First-principles data

ωB97M-V//ωB97X-D3(BJ) gives gaseous InEt (name: ethylindium) (remark: not checked against measurements; more diffuse functions might bind the anion more) an adiabatic electron affinity Eea of 0.16 eV and a vertical detachment energy (VDE) of the anion of 0.15 eV.